Calculated properties

At the GGA-PBEsol level, Al4RhEuSiGe (space group I4/mmm) shows a magnetic moment of 0.85 μB per atom.
At the HSE level, TlAgMnSnBr6 (space group R3) shows a magnetic moment of 0.50 μB per atom.
At the HSE level, a (100)-oriented CrTiHf2N4 surface (space group I-4m2) (10.9 Å slab) (remark: doubtful) shows a magnetic moment of 0.36 μB per atom.
According to r²SCAN, the (110) surface of MgVCo2 (space group P4/mmm) (8.1 Å film) (remark: doubtful) has a magnetic moment of 0.25 μB per atom.
According to DFT-LDA, a (100)-oriented FeCoScGe2 surface (space group I-4m2) (5.8 Å slab) has a magnetic moment of 0.27 μB per atom.
At the GGA-PBEsol level, Co8Mo (space group I4/mmm) shows a magnetic moment of 0.99 μB per atom.
At the GGA-PBEsol level, a (110)-oriented InFeZr2 surface (space group P4/mmm) (4.4 Å slab) (remark: doubtful) shows a magnetic moment of 0.00 μB per atom.
According to vdW-DF2, the (110) surface of TiCo2Si (space group Fm-3m) (4.0 Å film) (remark: doubtful) has a magnetic moment of 0.00 μB per atom.
At the HSE level, a (11-20)-oriented Co3RhRu2 surface (space group P3m1) (3.9 Å slab) shows a magnetic moment of 1.40 μB per atom.
At the BEEF-vdW level, a (11-20)-oriented Cu4NiCo surface (space group P3m1) (7.5 Å slab) shows a magnetic moment of 0.37 μB per atom.
According to GGA-PBEsol, the (110) surface of Fe3RhCo2 (space group P4/mmm) (4.0 Å film) has a magnetic moment of 2.19 μB per atom.
At the MS-PBEl level, a (010) thin film of Sc6SiSe5 (thickness ≈ 12 Å, indexed as {110} in the underlying cubic cell, Fe substituted for the outermost Sc) shows a magnetic moment of 0.50 μB per atom.
According to r2SCAN+rVV10, VSn2 (space group P6222) has a magnetic moment of 0.33 μB per atom.
According to DFT-LDA, the (10-10) surface of Co5Pd (space group P-3m1) (6.6 Å film) has a magnetic moment of 1.51 μB per atom.
At the GGA-PBEsol level, a (001)-oriented IrK2O4 surface (space group C2/m) (17.4 Å slab) shows a magnetic moment of 0.14 μB per atom.
According to r2SCAN+rVV10, a (010)-oriented Ni3Pt2Co surface (space group Cm) (6.6 Å slab) has a magnetic moment of 0.95 μB per atom.
According to HSE, the (110) surface of NaReF6 (space group Fm-3m) (8.9 Å film) has a magnetic moment of 0.25 μB per atom.
At the r²SCAN level, a (110)-oriented RhRuCa2O6 surface (space group C2/m) (11.9 Å slab) (remark: doubtful) shows a magnetic moment of 0.00 μB per atom.
At the GGA-PBEsol level, a (110)-oriented CoIrHfSc surface (space group F-43m) (9.0 Å slab) shows a magnetic moment of 0.03 μB per atom.
At the GGA-PBEsol level, MgTbNi (space group Cmcm) shows a magnetic moment of 2.04 μB per atom.
According to GGA-PBEsol, a (010)-oriented CuNiRu surface (space group Imm2) (5.4 Å slab) has a magnetic moment of 0.46 μB per atom.
According to rVV10, Pt3V2Se5Te5 (space group Cm) has a magnetic moment of 0.14 μB per atom.
At the MS-B86bl level, a (0001)-oriented Al4Cu2Fe surface (space group R-3m) (19.7 Å slab) shows a magnetic moment of 0.14 μB per atom.
At the GGA-PBEsol level, Ni5FeMn4 (space group P2/m) shows a magnetic moment of 0.52 μB per atom.